Calculated properties

Calculations on an O atom (bonded to 3 In; 3.78 Å from the defect) at an O vacancy holding two H (charge 0; as two H on metals; the missing O was bonded to 3 In and 1 Zn; nearest metals In at 2.0 Å, In at 2.2 Å, In at 2.3 Å, Zn at 3.1 Å and Ga at 3.6 Å) in amorphous multicomponent oxide with In, Ga and Zn cations in a mole ratio of 2:1:1 with HSE06 on r2SCAN geometries (remark: such values missed their lab check; a learned potential made the glass) yield a ¹⁷O quadrupolar coupling constant C_Q of 5.45 MHz.

With LAK on r2SCAN geometries, we obtain for an O atom (bonded to 4 In; 2.63 Å from the defect) at an O vacancy (charge 0; the missing O was bonded to 3 In and 1 Zn; nearest metals In at 1.7 Å, In at 2.1 Å, Zn at 2.4 Å, In at 2.7 Å and Zn at 3.1 Å) in amorphous multicomponent oxide with In, Ga and Zn cations in a mole ratio of 4:2:3 (remark: such values missed their lab check; a learned potential made the glass; it may ionize in a larger cell) a ¹⁷O quadrupolar coupling constant C_Q of -3.85 MHz.

Calculations on an O atom (bonded to 4 In; 3.12 Å from the defect) at an O vacancy (charge 0; the missing O was bonded to 3 In; nearest metals In at 1.9 Å, In at 2.4 Å, In at 3.1 Å, In at 3.7 Å and In at 3.8 Å) in amorphous In2O3 with LAK on r2SCAN geometries (remark: such values missed their lab check; a learned potential made the glass; the structure isn't a minimum in HSE06; it may ionize in a larger cell; includes a lasting rearrangement of the glass) yield a ¹⁷O quadrupolar coupling constant C_Q of -2.80 MHz.

Calculations on an O atom (neighbours Ga at 1.84 Å (which has 4 O), Zn at 1.94 Å (4 O), In at 2.08 Å (5 O); 3.29 Å from the defect) at an O vacancy (charge 0; the missing O was bonded to 1 In, 1 Ga and 1 Zn; nearest metals Zn at 1.6 Å, Ga at 1.8 Å, In at 2.5 Å, Zn at 2.6 Å and In at 3.1 Å) in amorphous InGaZnO4 of low density (5.24 g/cm³) with r2SCAN (remark: such values missed their lab check; a learned potential made the glass) yield a ¹⁷O quadrupolar coupling constant C_Q of 4.34 MHz and an asymmetry parameter of the nuclear quadrupole interaction of 0.36.

With r2SCAN, we obtain for an O atom (bonded to 2 In and 2 Zn; 2.68 Å from the defect) at an O vacancy (charge +2; the missing O was bonded to 1 In and 3 Zn; nearest metals Zn at 2.3 Å, Zn at 2.3 Å, Zn at 2.5 Å, In at 2.5 Å and Zn at 3.0 Å) in amorphous indium zinc oxide with an atomic In:Zn ratio of 1:1 (remark: such values missed their lab check; a learned potential made the glass) a ¹⁷O quadrupolar coupling constant C_Q of -2.35 MHz and an asymmetry parameter of the nuclear quadrupole interaction of 0.87.

With HSE06 on r2SCAN geometries, we obtain for an O atom (bonded to 1 In, 1 Ga and 1 Zn; 3.77 Å from the defect) at an O vacancy (charge 0; the missing O was bonded to 2 In, 1 Ga and 1 Zn; nearest metals In at 1.8 Å, In at 1.9 Å, Ga at 2.2 Å, Zn at 2.5 Å and Ga at 3.6 Å) in amorphous In-Ga-Zn oxide (In:Ga:Zn = 1:3:2) (remark: such values missed their lab check; a learned potential made the glass) a ¹⁷O quadrupolar coupling constant C_Q of 5.58 MHz.

Calculations on an O atom (bonded to 1 In, 1 Ga and 1 Zn; 3.47 Å from the defect) at an O vacancy holding two H (charge +2; as one H on metal and a hydroxyl; the missing O was bonded to 3 In; nearest metals In at 1.8 Å, In at 2.3 Å, In at 2.3 Å, In at 3.2 Å and In at 3.6 Å) in amorphous In-Ga-Zn oxide (In:Ga:Zn = 10:1:1) with HSE06 on r2SCAN geometries (remark: such values missed their lab check; a learned potential made the glass) yield a ¹⁷O quadrupolar coupling constant C_Q of 5.31 MHz.

Calculations on an O atom (bonded to 1 In and 3 Zn; 2.86 Å from the defect) at interstitial H (charge -1; as H on metal; nearest metals Zn at 1.6 Å, Zn at 1.7 Å, In at 2.7 Å, Zn at 2.7 Å and In at 2.8 Å) in amorphous In-Zn oxide (In:Zn = 1:3) with LAK on r2SCAN geometries (remark: such values missed their lab check; a learned potential made the glass; usually not the lowest form at this charge) yield a ¹⁷O quadrupolar coupling constant C_Q of 1.38 MHz.

With LAK on r2SCAN geometries, we obtain for an O atom (bonded to 2 In, 1 Ga and 1 Zn; 3.85 Å from the defect) at an O vacancy (charge +2; the missing O was bonded to 2 In, 1 Ga and 1 Zn; nearest metals Ga at 2.1 Å, Zn at 2.4 Å, In at 2.4 Å, In at 2.6 Å and Ga at 3.2 Å) in amorphous In-Ga-Zn oxide (In:Ga:Zn = 2:1:2) (remark: such values missed their lab check; a learned potential made the glass) a ¹⁷O quadrupolar coupling constant C_Q of -1.87 MHz.

With r2SCAN, we obtain for an O atom (bonded to 2 In and 1 Ga; 3.29 Å from the defect) at interstitial H (charge +1; as a hydroxyl; nearest metals In at 2.6 Å, In at 2.7 Å, In at 2.8 Å, Ga at 2.8 Å and In at 3.0 Å) in amorphous multicomponent oxide with In, Ga and Zn cations in a mole ratio of 3:1:1 (remark: such values missed their lab check; a learned potential made the glass) a ¹⁷O quadrupolar coupling constant C_Q of 5.97 MHz and an asymmetry parameter of the nuclear quadrupole interaction of 0.56.

With HSE06 on r2SCAN geometries, we obtain for an O atom (bonded to 3 Ga; 3.01 Å from the defect) at an O vacancy (charge +2; the missing O was bonded to 3 Ga; nearest metals Ga at 2.4 Å, Ga at 2.4 Å, Ga at 3.0 Å, Ga at 3.2 Å and Ga at 3.5 Å) in Ga2O3 (amorphous) (remark: such values missed their lab check; a learned potential made the glass; includes a lasting rearrangement of the glass) a ¹⁷O quadrupolar coupling constant C_Q of 5.13 MHz.

Calculations on an O atom (bonded to 2 Ga and 1 Zn at 1.84 to 2.02 Å) in amorphous multicomponent oxide with In, Ga and Zn cations in a mole ratio of 2:2:1 (quenched structure 5, no defects) with HSE06 on r2SCAN geometries (remark: such values missed their lab check; a learned potential made the glass) yield a ¹⁷O quadrupolar coupling constant C_Q of 5.81 MHz.

With LAK on r2SCAN geometries, we obtain for an O atom (bonded to 2 Ga and 1 Zn; 2.77 Å from the defect) at an O vacancy holding one H (charge -1; as H on metal; the missing O was bonded to 3 Ga; nearest metals Ga at 1.3 Å, Ga at 2.0 Å, Ga at 2.4 Å, Ga at 3.0 Å and Ga at 3.5 Å) in amorphous gallium zinc oxide with an atomic Ga:Zn ratio of 5:1 (remark: such values missed their lab check; a learned potential made the glass; metals trap two of the electrons, and in HSE06 such forms are almost never as stable as charge +1) a ¹⁷O quadrupolar coupling constant C_Q of -4.53 MHz.

With r2SCAN, we obtain for an O atom (of a hydroxyl; neighbours In at 2.06 Å (which has 5 O), In at 2.12 Å (6 O); H at 0.974 Å; 0.97 Å from the defect) at interstitial H (charge -1; as a hydroxyl; nearest metals Zn at 2.2 Å, In at 2.4 Å, In at 2.6 Å, Ga at 2.7 Å and Zn at 3.2 Å) in amorphous multicomponent oxide with In, Ga and Zn cations in a mole ratio of 4:1:1 (remark: such values missed their lab check; a learned potential made the glass; the structure isn't a minimum in HSE06; metals trap two of the electrons, and in HSE06 such forms are almost never as stable as charge +1; includes a lasting rearrangement of the glass) a ¹⁷O quadrupolar coupling constant C_Q of 6.75 MHz and an asymmetry parameter of the nuclear quadrupole interaction of 0.68.

Calculations on an O atom (bonded to 3 In and 1 Zn at 1.99 to 2.18 Å) in amorphous In-Ga-Zn oxide (In:Ga:Zn = 3:1:2) (defect-free, quenched sample 5) with HSE06 on r2SCAN geometries (remark: such values missed their lab check; a learned potential made the glass; the sign means little, as η is near 1) yield a ¹⁷O quadrupolar coupling constant C_Q of -1.51 MHz.

With LAK on r2SCAN geometries, we obtain for an O atom (bonded to 2 In and 2 Ga at 1.98 to 2.22 Å) in amorphous indium gallium oxide with an atomic In:Ga ratio of 1:2 (quenched structure 2, no defects) (remark: such values missed their lab check; a learned potential made the glass) a ¹⁷O quadrupolar coupling constant C_Q of -1.83 MHz.